An O atom (in C4H12NOSi; bonded to H and Si; accepting an H bond from O, donating an H bond to O) of the adsorbed product of the step O-SiH2(NEt2)* + N2O → O-SiH(NEt2)(OH)* + N2 (earlier: SiH2(NEt2)2 binds at O-H and loses NEt2 as HNEt2) on silanol-terminated SiO₂ (α-cristobalite, (101) face) with 4.9 single ≡Si–OH sites per nm² (surface coverage 0.61 nm⁻²) was studied in r2SCAN ΔSCF on r2SCAN+rVV10 geometries (remark: its lab check passed, but had no case like this; the product may have lower forms), where its O 1s core-level binding energy (CLBE, from the surface's pre-adsorption vacuum level, aligned to one measured peak) equals 538.22 eV, its binding energy offset of the oxygen 1s photoemission peak from the substrate's own peak equals 0.24 eV, its ΔBE_initial(O 1s) vs. substrate peak equals -0.03 eV and its final-state (screening) contribution to the O 1s binding energy shift from the substrate line equals 0.27 eV.